DFT results

Compound  Symmetry  Method  Remark  Largest atomic magnetic moment [μ_B]  μ_0M_s [T]  Energy change from FM to the most stable non-FM ordering [meV per magnetic atom]
CaRhF₇  Imma, #74  r2SCAN  the magnetic order is undecided  0.97  0.15  0.0